reaction cyclo[C(C(C)2)CHCHC(CH2)CHCH]* → cyclo[C(CC)CHCHC(CH2)CHCH]* + C* on Ru(0001) by harmonic transition-state theory on rev-vdW-DF2 (remark: this method missed its lab check on barriers) => log10 of the rate constant of the forward reaction in s⁻¹ at 200 °C 2.7, log10 of the rate constant of the forward reaction in s⁻¹ at 300 °C 4.6, log10 of the rate constant of the forward reaction in s⁻¹ at 400 °C 5.9, log10 of the reverse rate constant in s⁻¹ at 300 °C, per site at unit coverages 3.4